DFT results

AlZn2BaGe (I4mm, tetragonal), (100) facet, 6.7 Å film by HISS+SOC (remark: doubtful: it includes the strain energy of another functional's geometry) => surface energy per unit area 0.86 J/m2
Cu4PtTi (F-43m, cubic), palladium atom occupying a platinum lattice site, 12.5% Pd by MS-B86bl => N(E) within ~0.4 eV of E_F 0.499 states/eV per atom
PbZnCu2S4 (Pmn21, orthorhombic) by WC => N(E) within ~0.4 eV of E_F 0.475 states/eV per atom
Ga4V2Ca (I4/mmm, tetragonal) by HISS => calculated E_gap 0.00 eV
CoFe15 (Pm-3m, cubic), neutral helium interstitial defect, 32-atom cell, Fe-rich by r2SCAN+rVV10 (remark: doubtful: it includes the strain energy of another functional's geometry) => formation energy E_f 4.19 eV
GaTi4SiC2 (P-6m2, hexagonal), neutral titanium-on-gallium antisite defect, 32-atom cell, from the pure elements by DFT-PBEsol => formation energy E_f 1.57 eV
In2SeS (P-3m1, trigonal), neutral missing indium atom (next to 1 In and 3 Se), 32-atom cell by r2SCAN+D3(BJ) => total spin moment per cell 1 μB, largest local spin magnetic moment μ_spin 0.197 μB
GaCoGe (F-43m, cubic), (110) facet, 11.8 Å film by PET-OMat-S (machine-learned potential) => surface energy per unit area 1.10 J/m2
TiTl3OF5 (P1, triclinic), niobium atom occupying a titanium lattice site, 1 in 4 by DFT-HSE06 => unit cell dimension a 6.133 Å, b 6.329 Å, lattice constant c 6.673 Å, mean distance between the dopant and its 6 nearest neighbours 2.025 Å, per-atom volume change ΔV/V_0 1.019 %
Ni3Ti3HfSi5 (Pm, monoclinic), neutral missing titanium atom (next to 4 Ni, 6 Si and 2 Ti), 24-atom cell by DFT-r2SCAN => N(E) within ~0.4 eV of E_F 0.578 states/eV per atom
L10 VIr (P4/mmm), (101) surface, 8.7 Å film by DFT-HSE06 => electron work function 4.58 eV
AlMn5Nb4 (P4/mmm, tetragonal), (110) facet, 4.3 Å film by DFT-PBEsol => magnetization M 0.64 μB/atom